RuN3O3Br (P63mc) was studied in PET-MAD-S 1.6+D3(BJ) (machine-learned potential), where its minimum optical phonon frequency ω_min at the Γ point (imaginary modes negative) equals -125.6 cm⁻¹.